DFT results

compound  space group  case  theory  remark  result
NaBaBr3  Pnma  (001) surface, another cut  r²SCAN  -  surface energy γ 0.23 J m⁻²
rhombohedral In3GaS4  R3m, #160  (01-15) facet  r²SCAN+rVV10  may be polar  surface energy γ 0.50 J m⁻²
trigonal Hf2CI2  P-3m1, #164  -  r²SCAN  -  K0 40 GPa
Ca2BeH2F4  I-42m  (114) surface  r²SCAN+rVV10  -  surface energy γ 0.41 J m⁻²
hexagonal Mg6Zn3Ga  P6_3mc, #186  -  r²SCAN  -  K0 53 GPa
KNbS2  P63/mmc  (0001) surface  r²SCAN  -  ionization potential (IP) 2.16 eV
Ba7Cl2F12  P-6  -  r²SCAN  -  K0 58 GPa
rhombohedral Ta2NiBe3  R-3m, #166  (10-14) facet  r²SCAN  -  surface energy γ 2.90 J m⁻²
orthorhombic ScZr2N2  Immm, #71  -  r²SCAN  -  r2SCAN square-wire resistivity ρ (w = 8 nm, T = 300 K, any SOC correction included) 38.9 μΩ-cm; r2SCAN Drude scattering time τ of electrons at 300 K, including any SOC correction 6.6 fs; phonon-limited electrical resistivity at 77 K from the Ziman formula 3.40 μΩ-cm; unscreened plasma frequency (r2SCAN, spin-orbit corrected where applicable) 4.33 eV; (1/ρ)(dρ/dT) of the phonon-limited resistivity at 300 K in r2SCAN with any SOC correction 0.428 % per K; resistivity along the most resistive direction divided by that along the least resistive (r²SCAN, any spin-orbit correction included) 1.63
rhombohedral POF3  R3m, #160  -  BSE on r²SCAN  -  P K-edge linear dichroism 1.63 Mb; energy of the first P K-edge peak below the conduction band minimum (BSE) 3.7 eV
trigonal Li5BaYCdBi2Sb2  P3m1, #156  -  r²SCANh  -  magnetization M 0.00 μ_B/atom
hexagonal Hf2InB2  P-6m2, #187  -  r²SCAN  -  ρ_calc 11.12 g/cm^3; energy above the lowest-energy combination of other phases -36 meV/atom; cohesion energy 6.28 eV per atom; total density of states (TDOS) at EF 0.23 per eV per atom